Simulation summary

Task: estimate the HSE06 result for I substituting for S in Sc4InS2 in P21/m (1 in 8).
Answer: substitutional energy 3.79 eV

Q: What does PET-OMat-S (machine-learned potential) give for Zr3NbN3 in No. 63?
A: The ΔEf is -1.47 eV/atom.